Calculated properties

DFT (r2SCAN) predicts that CoAlSi (space group F-43m, cubic) has a mean energy of a set of vacancies of -0.01 eV.
DFT (r2SCAN) predicts that Ba2AlGe2 (space group Ibam) has a mean energy of a set of vacancies of 1.20 eV.